| crystal | case | functional | remark | jump barrier into an adjacent zirconium vacancy [eV] |
|---|---|---|---|---|
| substitutional W on the Zr site in amorphous Zr41Si11N48 | unweighted average over sites | r2SCAN | not checked against measurements; a learned potential made the glass; some hops don't start from their lowest state; sites were chosen for an easy hop of the host's atom | 1.99 |
| substitutional Al on the Zr site in amorphous Zr61Ni39 | unweighted average over sites | r2SCAN | not checked against measurements; a learned potential made the glass; only 2 sites gave a value; sites were chosen for an easy hop of the host's atom | 1.29 |
| Ir on Zr's site in amorphous ZrB2 | mean over sites | r2SCAN | not checked against measurements; a learned potential made the glass; some hops don't start from their lowest state; sites were chosen for an easy hop of the host's atom | 1.34 |
| substitutional Cu on the Zr site in amorphous ZrB2 | unweighted average over sites | PBEsol on r2SCAN geometries | not checked against measurements; a learned potential made the glass; some hops end in hardly any well; sites were chosen for an easy hop of the host's atom | 0.71 |